According to r2SCAN on HSE06 geometries, a defect pair of a carbon substitutional on oxygen and a hafnium substitutional on zirconium (C_O–Hf_Zr) in monoclinic zirconium oxide (P21/c, monoclinic) (charge +3, spin 1/2, on the O site with 3 Zr at a mean 2.09 Å, about C1 symmetry, nucleus: Zr with 6 O at 2.06 to 2.21 Å and 1 C at 2.33 Å, 2.33 Å from the atom with the most spin) has an e²qQ/h (⁹¹Zr) of 37.9 MHz and a ∫(ρ↑ − ρ↓) dV over the atom's Voronoi cell of 0.112 electrons. According to r2SCAN on HSE06 geometries, La on Zr's site next to Y on Zr's site in ZrSiO4 (I41/amd) (charge 0, spin 1, about C1 symmetry, nucleus: Zr with 8 O at 2.05 to 2.30 Å, 2.12 Å from the atom with the most spin) (remark: the defect's images may have set the spin's place) has an e²qQ/h (⁹¹Zr) of -24.1 MHz and a ∫(ρ↑ − ρ↓) dV over the atom's Voronoi cell of -0.012 electrons. At the PBEsol on HSE06 geometries level, a defect pair of a tantalum substitutional on hafnium and an yttrium substitutional on zirconium (Ta_Hf–Y_Zr) in hafnium zirconate (HfZrO4) (Pc, monoclinic) (polar orthorhombic phase, Hf and Zr in alternate (001) planes, charge -1, spin 1/2, about C1 symmetry, nucleus: Zr with 7 O at 2.05 to 2.25 Å, 3.46 Å from the atom with the most spin) (remark: not checked against measurements; the sign means little, as η is near 1) shows an e²qQ/h (⁹¹Zr) of -15.9 MHz. According to PBEsol on HSE06 geometries, a defect pair of a tantalum substitutional on hafnium and a zirconium substitutional on hafnium (Ta_Hf–Zr_Hf) in hafnium dioxide (HfO2) (Pca21, orthorhombic) (charge -1, spin 1, about C1 symmetry, nucleus: Zr with 7 O at 2.06 to 2.32 Å, part of the defect, 3.34 Å from the atom with the most spin) (remark: not checked against measurements; the electron may be partly the host's own) has an e²qQ/h (⁹¹Zr) of 16.9 MHz.